Computed values

[Cd(C2H3O2)(H2O)5]+ (solvent: water) (octahedral, singlet, ligand bound by 1 carboxyl O; ligand, in any protonation state: acetate) was studied in B3LYP-D4/C-PCM with 12 explicit outer waters, where its average bond distance between Cd and the carboxyl O of the ligand equals 2.317 Å, its d_avg(Cd–OH₂) equals 2.356 Å, its number of hydrogen bonds donated to outer-sphere water molecules equals 9 and its number of solute–outer water hydrogen bonds with the solute as acceptor equals 5.